Calculated properties

We ran MACE-MPA-0 (machine-learned potential) on CdSnSi2O7 (space group C2) and found that its volume is 12 A^3/atom.